N-decorated O vacancy near the interface of amorphous Al2O3 on amorphous In3GaZn2O8, d_int = 6.7 Å (in a-In3GaZn2O8, from interface #2)
functional: HISS
remark: one site in one model; a metastable level in HSE06; includes a wider rearrangement of the stack; the same calculation in HSE06 missed its lab check
transition level above valence band of amorphous In3GaZn2O8 (+3/+2): 1.88 eV

H-decorated O vacancy near the interface of amorphous HfO2 on amorphous In3GaZn2O8, d_int = 6.4 Å (in a-In3GaZn2O8, from interface #1)
functional: r²SCAN
remark: one site in one model; one charge is only metastable; the glass itself may hold the carrier; the passivant doesn't stay bonded at the defect; a nearby site is lower; a lower state of another sort isn't counted; the same calculation in HSE06 missed its lab check
transition level above valence band of amorphous In3GaZn2O8 (+3/+1): 1.63 eV